First-principles data

Within PBEsol, tetragonal Y5AgSe8 (I-4, no. 82) is found to have an optical transition energy (median) of 3.982 eV.
Within r2SCAN+SOC, rhombohedral HfTi3C3Si (R3m, no. 160) (remark: doubtful: it includes the strain energy of another functional's geometry) is found to have an E_f of -0.9 eV/atom.
Within rev-vdW-DF2, monoclinic Zr2HfS4Se2 (Cm, no. 8) is found to have a theoretical bandgap of 0.6 eV.
trigonal ordered PbGe0.25Si1.75 (P3m1, no. 156) (external pressure of 2 GPa) was studied in r2SCAN (remark: doubtful: the cell's symmetry or starting geometry may have kept it from a lower structure), where its lattice parameter along the a axis equals 3.756 Å, its c equals 24.74 Å, its density ρ equals 6.033 g/cm³, its mean NN distance equals 2.497 Å, its shortest bond length from Pb to its first coordination sphere equals 2.675 Å and its maximum distance from Pb to its first-shell neighbors equals 3.197 Å.